Computed values

Tl2LaAgTe3 (Cmcm) | hybrid DFT (HSE06) | calculated direct gap E_g^dir 1.36 eV
Cu2HgSiTeS3 (Cm) | r²SCAN's bands fitted to HSE06's (with spin-orbit coupling) | band gap used in the calculation (HSE06 with spin-orbit coupling) 1.21 eV
Cd4SbP3 (Pc) | r²SCAN+rVV10 | heat of formation -0.09 eV atom⁻¹
KNaSrHgSbAs (Pmc21) | r²SCAN+rVV10 | heat of formation -0.77 eV atom⁻¹